{"formula": "MgZn5GeO8", "sg": "Immm", "xc": "SCAN+rVV10", "ΔE_mix vs. Fm-3m Mg6GeO8 and Fm-3m Zn6GeO8 [meV per atom]": -0.335}
{"formula": "Co2Ag", "sg": "P-3m1", "case": "(10-10)-oriented surface, 6.8 Å film", "xc": "r2SCAN", "γ_surf [J/m2]": 1.27}
{"formula": "Au2Cu2Sn", "sg": "P4/mbm", "case": "(100)-oriented surface, 6.9 Å film", "xc": "r2SCAN", "average nearest-neighbour interatomic distance [angstrom]": 2.550, "distance between the top and bottom atomic planes of the slab [angstrom]": 5.841, "shortest interatomic distance d_min [angstrom]": 2.411}
{"formula": "LaZn2GaAl", "case": "(100) thin film, about 10 Å thick ({100} on the underlying tetragonal axes), with Pb for the outermost Al", "xc": "PBEsol", "average nearest-neighbour interatomic distance [angstrom]": 2.656, "thickness between the outermost atoms [angstrom]": 9.299, "shortest interatomic distance between a substituted site and the remainder of the film [angstrom]": 2.770}
{"formula": "Au2ZnGeS4", "sg": "Pmn21", "xc": "PBEsol", "E_form [eV atom⁻¹]": -0.25}
{"formula": "monoclinic GeO2", "sg": "P21/c", "case": "(001) surface, 9.6 Å film", "xc": "MS-B86bl", "electron affinity [eV]": 4.98}
{"formula": "Sc5Fe", "sg": "C2/m", "case": "(100)-oriented surface, 15.3 Å film", "xc": "r2SCAN", "average nearest-neighbour interatomic distance [angstrom]": 2.751, "distance between the top and bottom atomic planes of the slab [angstrom]": 13.45, "shortest interatomic distance d_min [angstrom]": 2.607}
{"formula": "WAl12", "sg": "Im-3", "case": "beryllium-on-aluminum substitution, 8.33% Be", "xc": "LDA+SOC", "DOS near E_F (about ±0.4 eV) [states/eV per atom]": 0.419}
{"formula": "scheelite-type CaMoO4", "sg": "I41/a", "case": "Lu substituting for Ca, 12.5% Lu", "xc": "r2SCAN", "lattice parameter a [angstrom]": 5.204, "c [angstrom]": 11.32, "average bond length at the dopant site (8 nearest neighbors) [angstrom]": 2.335, "relative change in volume per atom [%]": -1.436}
{"formula": "Y3Sc2InN6", "sg": "P2/m", "case": "neutral indium-on-scandium antisite defect, 24-atom cell, from the pure elements", "xc": "HSE06", "E_f [eV]": 4.47}
{"formula": "ordered Ta0.6Nb0.4W", "sg": "P2/m", "case": "neutral tungsten-on-tantalum antisite defect (next to 1 Nb, 3 Ta and 4 W), 40-atom cell, from the pure elements", "xc": "HSE06", "remark": "doubtful: it includes the strain energy of another functional's geometry", "E_f [eV]": -0.18}
{"formula": "Mo2VSe5Te", "sg": "Cm", "xc": "r2SCAN", "DOS near E_F (about ±0.2 eV) [states/eV per atom]": 0.131, "DOS spin polarization near E_F [%]": -38.65, "largest local spin magnetic moment μ_spin [Bohr magnetons]": 0.890}
{"formula": "TeAsCl", "case": "neutral Cl vacancy in a sheet, 36-atom cell", "xc": "PBEsol", "thickness between the outermost atoms [angstrom]": 3.263, "mean outward relaxation of the nearest neighbours around the defect [angstrom]": -0.035, "largest host-atom relaxation distance [angstrom]": 0.150}
{"formula": "Ag8Ga", "sg": "I4/mmm", "case": "(110) surface, 12.1 Å film", "xc": "HSE06", "DOS near E_F (about ±0.2 eV) [states/eV per atom]": 0.259}
{"formula": "Fe5B2", "sg": "Cmmm", "xc": "SevenNet-0 (machine-learned potential)", "E_form [eV atom⁻¹]": -0.23}
{"formula": "Cr4AuGeC2", "sg": "P-6m2", "xc": "PBEsol", "cell volume per atom [Å3/atom]": 11.1}